Simulation summary

crystal  symmetry  case  functional  total energy with respect to the P63-ordered phase [meV/atom]
ordered Ge$_{0.5}$Si$_{0.5}$O$_2$  No. 150  ordered P321 structure with 62% unlike-atom pairs  MACE-MPA-0 (machine-learned potential)  -4.301